First-principles data

LiMgLa2Rh2Si4 (space group C222)
functional: r2SCAN+SOC
calculated energy band gap: 0.00 eV

HgTlCl, (100) film, about 9 Å thick (on the ordered crystal's own axes)
functional: HSE06
calculated energy band gap: 1.50 eV

ZnPb3Se4 (space group Pm-3m)
functional: EV93
calculated energy band gap: 0.00 eV

La4AgZn2Al (space group R-3m), (10-10) surface, 6.1 Å film
functional: r2SCAN+SOC
calculated energy band gap: 0.00 eV

tetragonal CrNa$_2$O$_4$(100) slab (space group I-42m), 13.8 Å thick
functional: HSE06
calculated energy band gap: 4.30 eV

orthorhombic AsSr(100) slab (space group Immm), 6.9 Å thick
functional: HSE06
calculated energy band gap: 0.26 eV

Pt6IrFe (space group I4/mmm), (100) facet, 3.9 Å slab
functional: PBEsol+SOC
calculated energy band gap: 0.00 eV

monoclinic MoSi$_4$Ti(001) slab (space group C2/m), 14.1 Å thick
functional: PBEsol
calculated energy band gap: 0.00 eV

HfZr2C3 (space group P-3m1), (10-10) surface, 14.2 Å film
functional: HSE06
calculated energy band gap: 0.00 eV

Nb4B2SnAs (space group P-6m2)
functional: HSE06
calculated energy band gap: 0.00 eV

tetragonal CrN$_5$Ti$_4$(001) slab (space group I4/mmm), 10.4 Å thick
functional: PBEsol
remark: not the ground state
calculated energy band gap: 0.00 eV

tetragonal Mg$_4$Rh$_5$Zn(110) slab (space group P4/mmm), 8.7 Å thick
functional: r²SCAN
calculated energy band gap: 0.00 eV

rhombohedral AgAsSe$_2$ (space group R-3m)
functional: LDA
calculated energy band gap: 0.00 eV
experiment: AgAsSe2 (rocksalt (B1), Fm-3m): band gap = 0.9 eV

YAgSe2 (space group P-3m1)
functional: CAM-B3LYP
calculated energy band gap: 4.71 eV

rhombohedral PtTeY$_2$(11-20) slab (space group R3m), 6.2 Å thick
functional: r²SCAN
remark: doubtful: the gap is so narrow that the bands may be crossed or inverted
calculated energy band gap: 0.04 eV

orthorhombic CdHgTe$_2$ (space group Pnma)
functional: LDA
calculated energy band gap: 0.32 eV

trigonal Ag$_3$Co$_2$Cu(11-20) slab (space group P3m1), 4.0 Å thick
functional: PBEsol+DMFT
calculated energy band gap: 0.00 eV

orthorhombic O$_5$RuW(110) slab (space group Amm2), 5.4 Å thick
functional: HSE06
calculated energy band gap: 1.26 eV

tetragonal BeCd$_3$Te$_4$ (space group I-42m)
functional: rMS-RPBEl
calculated energy band gap: 1.36 eV

rhombohedral Al$_4$Co$_3$ (space group R3m)
functional: WC
calculated energy band gap: 0.00 eV

trigonal CrRbSe$_2$(11-20) slab (space group P-3m1), 5.7 Å thick
functional: r²SCAN
remark: doubtful: the gap is so narrow that the bands may be crossed or inverted
calculated energy band gap: 0.04 eV

trigonal Cl$_6$Cr$_2$In(11-20) slab (space group P-31m), 12.4 Å thick
functional: HSE06
calculated energy band gap: 1.47 eV

rhombohedral Ag$_7$Ba$_3$Pd$_2$ (space group R-3m)
functional: r²SCAN
calculated energy band gap: 0.00 eV

tetragonal CoGe$_2$(101) slab (space group I4/mcm), 7.5 Å thick
functional: HSEsol
calculated energy band gap: 0.00 eV
experiment: bulk CoGe2 (phase not stated): band gap = 0 eV (metallic, no gap)